{"formula": "H⁻ formation from gaseous VH3 by electron-induced ion-pair dissociation, leaving a rearranged VH2⁺ fragment", "xc": "CCSD(T)//ωB97X-D3(BJ)", "remark": "not checked against measurements", "thermodynamic threshold energy at 0 K [eV]": 8.45}
{"formula": "electron-induced dipolar dissociation of gaseous CrF5 into F⁻ and CrF4⁺", "xc": "B2GP-PLYP-D3(BJ)//ωB97X-D3(BJ)", "remark": "not checked against measurements", "thermodynamic threshold energy at 0 K [eV]": 9.76}
{"formula": "the gas-phase dissociative electron attachment e⁻ + WCl5 → WCl4 + Cl⁻", "xc": "CCSD(T)//ωB97X-D3(BJ)", "remark": "not checked against measurements", "thermodynamic threshold energy at 0 K [eV]": -0.79}
{"formula": "gas-phase dissociative ionization e⁻ + InH(OMe) → InH⁺ + OCH3 + 2 e⁻", "xc": "r2SCAN-D4//ωB97X-D3(BJ)", "remark": "not checked against measurements", "thermodynamic threshold energy at 0 K [eV]": 9.75}
{"formula": "the gas-phase ion-pair formation e⁻ + W(NH2)2 → W(NH2)⁺ + NH2⁻ + e⁻", "xc": "ωB97M-V//ωB97X-D3(BJ)", "remark": "not checked against measurements; a ground state's spin is unsure", "thermodynamic threshold energy at 0 K [eV]": 10.15}
{"formula": "gas-phase electron-impact dissociative ionization e + CuF(NH2) → Cu(NH2)⁺ + F + 2e", "xc": "PBE0-D3(BJ)//ωB97X-D3(BJ)", "remark": "not checked against measurements; the double hybrid and the other functionals disagree", "thermodynamic threshold energy at 0 K [eV]": 12.13}
{"formula": "gas-phase dissociative ionization e⁻ + Cu(OEt) → Cu + OEt⁺ (rearranged) + 2 e⁻", "xc": "ωB97M-V//ωB97X-D3(BJ)", "remark": "not checked against measurements", "thermodynamic threshold energy at 0 K [eV]": 8.76}
{"formula": "gas-phase dissociative ionization e⁻ + BH2(OEt) → BH(OEt)⁺ + H + 2 e⁻", "xc": "B2GP-PLYP-D3(BJ)//ωB97X-D3(BJ)", "remark": "not checked against measurements", "thermodynamic threshold energy at 0 K [eV]": 10.44}
{"formula": "gas-phase ion-pair formation e⁻ + ZrMeF2 → ZrMeF⁺ + F⁻ + e⁻", "xc": "ωB97M-V//ωB97X-D3(BJ)", "remark": "not checked against measurements", "thermodynamic threshold energy at 0 K [eV]": 10.22}
{"formula": "loss of F⁻ from IF4 on gas-phase electron attachment to leave neutral IF3", "xc": "r2SCAN-D4//ωB97X-D3(BJ)", "remark": "not checked against measurements", "thermodynamic threshold energy at 0 K [eV]": -1.03}
{"formula": "gas-phase dissociative electron attachment e⁻ + PCl2(OtBu) → PCl2 + OtBu⁻", "xc": "ωB97M-V//ωB97X-D3(BJ)", "remark": "not checked against measurements", "thermodynamic threshold energy at 0 K [eV]": 1.95}
{"formula": "the gas-phase dissociative ionization e⁻ + GaMe2Et → GaMe2 + C2H5⁺ + 2 e⁻", "xc": "CCSD(T)//ωB97X-D3(BJ)", "remark": "not checked against measurements", "thermodynamic threshold energy at 0 K [eV]": 11.17}
{"formula": "electron-induced dipolar dissociation of gaseous Re(O)H into O⁻ and ReH⁺", "xc": "B2GP-PLYP-D3(BJ)//ωB97X-D3(BJ)", "remark": "not checked against measurements; includes a large, rough spin-orbit shift; a ground state's spin is unsure", "thermodynamic threshold energy at 0 K [eV]": 12.66}
{"formula": "the gas-phase dissociative ionization e⁻ + HCS → CH⁺ + S + 2 e⁻", "xc": "PBE0-D3(BJ)//ωB97X-D3(BJ)", "remark": "not checked against measurements", "thermodynamic threshold energy at 0 K [eV]": 17.16}
{"formula": "gas-phase dissociative ionization e⁻ + Ir(EtCp)(C2H4)2 → Ir(C2H4)2⁺ + EtCp + 2 e⁻", "xc": "PBE0-D3(BJ)//ωB97X-D3(BJ)", "remark": "not checked against measurements; a ground state's spin is unsure", "thermodynamic threshold energy at 0 K [eV]": 11.22}
{"formula": "loss of F⁻ from RhH2F on gas-phase electron attachment to leave neutral RhH2", "xc": "CCSD(T)//ωB97X-D3(BJ)", "remark": "not checked against measurements; a species has a lower, rearranged form", "thermodynamic threshold energy at 0 K [eV]": 0.34}
{"formula": "the gas-phase dissociative ionization e⁻ + GaH2(NEt2) → GaH2 + NEt2⁺ (rearranged) + 2 e⁻", "xc": "r2SCAN-D4//ωB97X-D3(BJ)", "remark": "not checked against measurements", "thermodynamic threshold energy at 0 K [eV]": 8.42}
{"formula": "electron-induced loss of a singly charged bromine cation from gas-phase ZrOBr leaving neutral ZrO and 2 free electrons", "xc": "PBE0-D3(BJ)//ωB97X-D3(BJ)", "remark": "not checked against measurements; a ground state's spin is unsure", "thermodynamic threshold energy at 0 K [eV]": 16.01}
{"formula": "gas-phase dissociative ionization e⁻ + GeCl2(OtBu) → GeCl(OtBu)⁺ + Cl + 2 e⁻", "xc": "PBE0-D3(BJ)//ωB97X-D3(BJ)", "remark": "not checked against measurements", "thermodynamic threshold energy at 0 K [eV]": 11.07}
{"formula": "gas-phase electron-impact dissociative ionization e + GeHF2Cl → GeHFCl⁺ + F + 2e", "xc": "CCSD(T)//ωB97X-D3(BJ)", "remark": "not checked against measurements", "thermodynamic threshold energy at 0 K [eV]": 13.96}
{"formula": "gas-phase dissociative electron attachment e⁻ + ZrMe(OMe) → ZrMe + OCH3⁻", "xc": "PBE0-D3(BJ)//ωB97X-D3(BJ)", "remark": "not checked against measurements; a ground state's spin is unsure", "thermodynamic threshold energy at 0 K [eV]": 3.56}
{"formula": "gas-phase electron-impact dissociative ionization e + SO(OH)2 → SO2(OH)⁺ + H + 2e", "case": "parent molecule: sulfurous acid", "xc": "CCSD(T)//ωB97X-D3(BJ)", "remark": "not checked against measurements", "thermodynamic threshold energy at 0 K [eV]": 13.24}
{"formula": "gas-phase dissociative electron attachment e⁻ + (SiMeCl2)2 → CH3SiCl2SiCl2⁻ + CH3", "case": "parent molecule: 1,1,2,2-tetrachloro-1,2-dimethyldisilane", "xc": "B2GP-PLYP-D3(BJ)//ωB97X-D3(BJ)", "remark": "not checked against measurements", "thermodynamic threshold energy at 0 K [eV]": 0.95}
{"formula": "the gas-phase dissociative electron attachment e⁻ + W(NH3) → W⁻ + NH3", "xc": "PBE0-D3(BJ)//ωB97X-D3(BJ)", "remark": "not checked against measurements", "thermodynamic threshold energy at 0 K [eV]": 0.00}
{"formula": "loss of Cl⁻ from MoClI on gas-phase electron attachment to leave neutral MoI", "xc": "r2SCAN-D4//ωB97X-D3(BJ)", "remark": "not checked against measurements", "thermodynamic threshold energy at 0 K [eV]": 0.33}
{"formula": "gas-phase ion-pair formation e⁻ + SnH2(NMe2) → SnH2⁺ (as loosely held pieces) + NMe2⁻ + e⁻", "xc": "CCSD(T)//ωB97X-D3(BJ)", "remark": "not checked against measurements", "thermodynamic threshold energy at 0 K [eV]": 8.85}
{"formula": "gas-phase dissociative ionization e⁻ + GeH2Me2 → GeHMe2 + H⁺ + 2 e⁻", "xc": "CCSD(T)//ωB97X-D3(BJ)", "remark": "not checked against measurements", "thermodynamic threshold energy at 0 K [eV]": 17.25}
{"formula": "gas-phase ion-pair process e⁻ + C2F5I → CF2I⁺ + CF3⁻ + e⁻", "case": "parent molecule: pentafluoroiodoethane", "xc": "B2GP-PLYP-D3(BJ)//ωB97X-D3(BJ)", "remark": "not checked against measurements", "thermodynamic threshold energy at 0 K [eV]": 10.16}
{"formula": "gas-phase ion-pair formation e⁻ + InMe2(StBu) → InMe2⁺ + StBu⁻ + e⁻", "xc": "PBE0-D3(BJ)//ωB97X-D3(BJ)", "remark": "not checked against measurements", "thermodynamic threshold energy at 0 K [eV]": 7.02}
{"formula": "gas-phase DEA pathway of Co(OH)2 with Co(OH)⁻ as the ionic fragment and OH as the neutral fragment", "xc": "ωB97M-V//ωB97X-D3(BJ)", "remark": "not checked against measurements", "thermodynamic threshold energy at 0 K [eV]": 3.17}
{"formula": "OH⁻ formation from GaH(OH)2 by gas-phase DEA with loss of neutral GaH(OH)", "xc": "B2GP-PLYP-D3(BJ)//ωB97X-D3(BJ)", "remark": "not checked against measurements", "thermodynamic threshold energy at 0 K [eV]": 2.75}
{"formula": "Cl atom elimination from TiCl(NH2)3 upon gas-phase electron capture to leave the Ti(NH2)3⁻ anion", "xc": "B2GP-PLYP-D3(BJ)//ωB97X-D3(BJ)", "remark": "not checked against measurements; a ground state's spin is unsure", "thermodynamic threshold energy at 0 K [eV]": 4.85}